First-principles data

Crystal  Symmetry  Theory  Computed E_g [eV]
sodium rhenate(VII)  I4₁/a  RPBE  3.78